When the Fe(Zr) defect in ordered Hf0.5Zr0.5O2 (space group P-1) (chemically ordered alloy) is calculated with r2SCAN (remark: this charge state isn't settled), the local magnetic moment on the Fe atom in charge state +1, within its PAW sphere is 2.65 Bohr magnetons, the local magnetic moment on the Fe atom in charge state 0, within its PAW sphere is 3.44 Bohr magnetons, the local magnetic moment on the Fe atom in charge state -1, within its PAW sphere is 4.11 Bohr magnetons and the local magnetic moment on the Fe atom in charge state -2, within its PAW sphere is 3.65 Bohr magnetons.